Calculated properties

W2CoNi (C2/m)
functional: MACE-MPA-0 (machine-learned potential)
bulk modulus B0: 275 GPa

Hf₂PtNiSi₂ (R3m, no. 160)
functional: HISS
bulk modulus B0: 176 GPa

SrMnSi (P4/nmm, no. 129)
functional: PET-OMat-S (machine-learned potential)
remark: doubtful: it relaxed to a cell whose proportions differ from the given one's by over 8%
bulk modulus B0: 43 GPa

In₄Ga₂PAs₅ (Pm, no. 6)
functional: PET-MAD-S 1.6 (machine-learned potential)
bulk modulus B0: 59 GPa

ordered Hf₂In₀.₂₅Ga₀.₂₅Al₀.₅N (Imm2, no. 44)
functional: PET-MAD-S 1.6 (machine-learned potential)
bulk modulus B0: 140 GPa

NaLaTl2I6 (R3)
functional: Hartree-Fock
bulk modulus B0: 8 GPa

WNi₂ (Immm, no. 71)
functional: GGA-PBEsol
bulk modulus B0: 279 GPa

Ta₂BP (P6₃/mmc, no. 194)
functional: PET-OMAD-S (machine-learned potential)
bulk modulus B0: 216 GPa

TaRuSi (Pnma)
functional: GGA-PBEsol
bulk modulus B0: 260 GPa

In₂Te₅(I) (Cc, no. 9)
functional: PET-OMat-S+D3(BJ) (machine-learned potential)
bulk modulus B0: 20 GPa

Ti₆Ni₇ (R3̄m, no. 166)
functional: MEAM (force field)
bulk modulus B0: 144 GPa

YFe4As2 (P42/mnm)
functional: GGA-PBEsol
bulk modulus B0: 178 GPa

Ti₂NbCo₃ (Imma, no. 74)
functional: GGA-PBEsol
bulk modulus B0: 207 GPa

La2Al4SnSi3 (Amm2)
functional: GGA-PBEsol
bulk modulus B0: 77 GPa

ZrPt₇Ge₂ (I4/mmm, no. 139)
functional: MACE-MPA-0 (machine-learned potential)
bulk modulus B0: 193 GPa

Ba₂Ag₆In (P3̄m1, no. 164)
functional: GGA-PBEsol
bulk modulus B0: 55 GPa

BaIrRhP₂ (I4̄m2, no. 119)
functional: MACE-MPA-0 (machine-learned potential)
bulk modulus B0: 72 GPa

ordered K₂.₅Li₀.₅Sb₀.₅As₀.₅ (R3m, no. 160)
functional: MACE-MPA-0 (machine-learned potential)
bulk modulus B0: 15 GPa

Ba3Sc2ZrO9 (P-3m1)
functional: HSE
bulk modulus B0: 137 GPa

CrNi5 (P-62m)
functional: MEAM (force field)
bulk modulus B0: 186 GPa

OsFeP2 (Pmc21)
functional: r²SCAN
bulk modulus B0: 228 GPa

TaPtCu₄ (F4̄3m, no. 216)
functional: PET-OMAD-S (machine-learned potential)
bulk modulus B0: 205 GPa

In₂CS (P4̄m2, no. 115)
functional: HSE
bulk modulus B0: 89 GPa

La₄Zn₃Ga (R3̄m, no. 166)
functional: PET-OMat-S (machine-learned potential)
bulk modulus B0: 45 GPa